Simulation summary

| Crystal | Symmetry | Case | Theory | Remark | Ionization energy [eV] |
|---|---|---|---|---|---|
| ordered Sn0.5Ge0.5Te | Pmc2_1, No. 26 | sheet, 1 ML | MGGAC | doubtful | 4.4 |